Crystal	System	Functional	Remark	Result
amorphous In-Ga oxide (In:Ga = 2:1)	O atom (of a hydroxyl; neighbours In at 2.22 Å (which has 5 O), Ga at 2.22 Å (6 O), In at 2.43 Å (6 O); H at 0.971 Å; 0.97 Å from the defect) at interstitial H (charge +1; as a hydroxyl; nearest metals In at 2.6 Å, Ga at 2.6 Å, In at 2.7 Å, In at 2.8 Å and In at 3.5 Å)	r2SCAN meta-GGA	such values missed their lab check; a learned potential made the glass	quadrupole coupling C_Q of ¹⁷O -6.28 MHz; field-gradient asymmetry η 0.51
(10-10) α-quartz SiO₂ bearing 7.6 vicinal OH groups per nm²	etch step (*O)Si(OH)3 + H2O(g) + H2O(g) → *OH + H2O(g) + Si(OH)4(g) (H2O breaking the last Si-O back bond, with a second H2O as the proton's relay; once the site has reacted with 2 H2O), 1.31 nm² cell	transition-state theory on rev-vdW-DF2//r2SCAN+rVV10	r2SCAN+rVV10 missed its lab check on barriers; a higher saddle may lie on the way; other bonds change too; the products lie above the transition state	log10 of the rate constant of crossing the barrier in s⁻¹ (from the adsorbed state, 25 °C) -11.7; log10 of the rate constant of crossing the barrier in s⁻¹ (from the adsorbed state, 250 °C) -1.8; log10 of the rate constant of crossing the barrier in s⁻¹ (from the adsorbed state, 600 °C) 3.5